[DFT-PBEsol] barium niobium tin oxide Ba3Nb2SnO9 (Cmmm): calculated bandgap = 0.00 eV
[r2SCAN+D3(BJ)-ATM] ordered Ta0.4Nb0.6N (R-3m): calculated bandgap = 0.00 eV
[B3LYP] t-hafnium oxide: calculated bandgap = 6.65 eV [expt.: HfO2 (phase not stated): band gap = 6.0 eV (gate oxide)]
[DFT-PBEsol] PbTiCSn (P3m1), at 4 GPa: calculated bandgap = 0.00 eV